Simulation summary

a CaIrGaAl(11-20) slab (No. 160) (4.3 Å thin film) was studied in r2SCAN+SOC (remark: doubtful: it includes the strain energy of another functional's geometry), where its surface energy γ equals 1.21 J m-2.

Within MACE-MPA-0 (machine-learned potential), Ir7Rh3 (C2/m) is found to have a shear modulus (VRH average) of 208.7 GPa, a Young's modulus E in the Hill approximation of 532.8 GPa, a Poisson's ratio (Hill) of 0.277, an aggregate compressional wave velocity V<sub>P</sub> of 5.925 km/s, a polycrystalline transverse sound velocity of 3.292 km/s and an elastic Debye temperature θ<sub>D</sub> of 450.1 K.

Within MS0, Al<sub>2</sub>Ga<sub>2</sub>Se<sub>3</sub>S<sub>2</sub> (No. 8) (remark: doubtful: it includes the strain energy of another functional's geometry) is found to have a ΔH<sub>f</sub> of -0.63 eV atom⁻¹.

A Hf<sub>Sc</sub> center in ScBiO<sub>4</sub> (No. 65) (1 out of 4) was studied in HSE06 hybrid DFT, where its computed width of the largest electronic gap close to E<sub>F</sub> equals 1.883 eV and its computed energy separation between the highest filled and lowest empty states equals 0.000 eV.

Within HSE06 hybrid DFT, a neutral O<sub>i</sub> center in Ba<sub>3</sub>InS<sub>4</sub>Cl (No. 140) (36-atom supercell) is found to have a largest displacement of a host atom of 0.504 Å.

Within r2SCAN meta-GGA, a neutral V<sub>N</sub> center (site 2 of 3) in Sc<sub>6</sub>N<sub>5</sub> (No. 12) (Sc-rich limit, 33-atom supercell) is found to have an E<sub>f</sub> of 0.36 eV.

Within r2SCAN meta-GGA, Hf substituting for Zr (14-fold site) in Zr9Mo4O3 (P63/mmc) (1 in 18) is found to have a density of electronic states g(E) within roughly 0.4 eV on either side of the Fermi level of 0.631 states/eV per atom.

Within r2SCAN meta-GGA, Bi substituting for Sn in Ta6CoSn2 (P31m) (1 in 6) is found to have an a-axis length of 7.377 Å, a c-axis length of 3.453 Å, an average distance from the dopant site to its 9 nearest neighbors of 2.904 Å and a relative change in volume per atom of 0.679 %.

Within rVV10, Ga substituting for Sn (site 1 of 2) in Sn2PtS3Se3 (P3m1) (12.5% Ga) (remark: doubtful: the moment doesn't fit the electron count, so bands are partly filled on this k-mesh) is found to have a total magnetization of the cell of 0.556 μB and a largest local magnetic moment (spin contribution) of 0.037 μB.

SrVAlS<sub>4</sub> (No. 125) was studied in PET-OMat-S (machine-learned potential), where its C44 equals 8.44 GPa, its Poisson's ratio (Hill) equals 0.321, its aggregate compressional wave velocity V<sub>P</sub> equals 4.187 km/s, its polycrystalline transverse sound velocity equals 2.150 km/s and its elastic Debye temperature θ<sub>D</sub> equals 246.8 K.

Ba<sub>6</sub>Pd<sub>2</sub>Zn (No. 162) was studied in HSE06 hybrid DFT, where its density of electronic states g(E) within roughly 0.2 eV on either side of the Fermi level equals 0.472 states/eV per atom.

Ga6Te4SeS (Cm) was studied in MACE-MPA-0+D3(BJ) (machine-learned potential), where its average volume per atom equals 27.3 A^3/atom.

Within r2SCAN+D3(BJ), a neutral V<sub>Sb</sub> center (next to 4 Ga) in Ga<sub>4</sub>AlAs<sub>2</sub>Sb<sub>3</sub> (No. 8) (30-atom supercell, elemental reference states) (remark: doubtful: it includes the strain energy of another functional's geometry) is found to have an E<sub>f</sub> of 3.44 eV.

O substituting for N (site 2 of 4) in Y3Sc4InN8 (P-4m2) (1 in 16) was studied in HSE06 hybrid DFT, where its computed width of the largest electronic gap close to E<sub>F</sub> equals 1.261 eV and its computed energy separation between the highest filled and lowest empty states equals 0.000 eV.

AgSn<sub>5</sub>Sb<sub>4</sub> (No. 69) was studied in BEEF-vdW, where its density of electronic states g(E) within roughly 0.4 eV on either side of the Fermi level equals 0.495 states/eV per atom.

a Np<sub>2</sub>Rh<sub>2</sub>In(100) slab (No. 127) (3.7 Å thin film) was studied in DFT (PBEsol), where its mean NN distance equals 2.605 Å, its z<sub>max</sub> − z<sub>min</sub> of the slab's atomic positions equals 2.621 Å and its separation of the closest pair of atoms equals 2.585 Å.

Within DD-r2SCANH, Ti substituting for Cr in Ca2CrTaO6 (C2/m) (1 in 4) (remark: not the ground state; doubtful: the run may have ended in a false, metastable or unconverged electronic or spin state) is found to have a computed width of the largest electronic gap close to E<sub>F</sub> of 2.653 eV, a computed energy separation between the highest filled and lowest empty states of 1.625 eV and a total magnetization of the cell of 10 μB.

Within r2SCAN+D3(BJ)-ATM, CaZn2Si2 (I4/mmm) is found to have a ΔH<sub>f</sub> of -0.35 eV atom⁻¹.

Within mBEEF, CuInGa<sub>4</sub>O<sub>8</sub> (No. 216) is found to have a density of electronic states g(E) within roughly 0.4 eV on either side of the Fermi level of 0.475 states/eV per atom, a spin polarisation of the electronic states near the Fermi level of -12.40 % and a largest local magnetic moment (spin contribution) of 0.076 μB.

CsRbNa<sub>4</sub>AsP (No. 5) was studied in r2SCAN meta-GGA (remark: doubtful), where its directionally averaged hole effective mass (harmonic mean) equals 1.202 m₀.

Sn5STe4 (R-3m) was studied in HSE06 hybrid DFT, where its computed energy gap equals 0.00 eV.

a CoPdNi<sub>2</sub>(11-20) slab (No. 160) (3.8 Å thin film) was studied in PBEsol+DMFT, where its maximum long-time d-shell magnetic moment in the paramagnetic phase equals 1.670 μB, its instantaneous d-shell moment (maximum over sites) equals 1.908 μB and its mass enhancement m*/m equals 4.319.

Within r2SCAN+SOC, a neutral Hf-on-Al antisite in HfPt5Al (P4/mmm) (28-atom cell, from the pure elements) (remark: doubtful: it includes the strain energy of another functional's geometry) is found to have an E<sub>f</sub> of 1.05 eV.

A W<sub>Hf</sub> center in HfZrN<sub>2</sub> (No. 59) (1 out of 8) was studied in HSE06 hybrid DFT (remark: doubtful: it includes the strain energy of another functional's geometry), where its substitution energy equals 3.57 eV.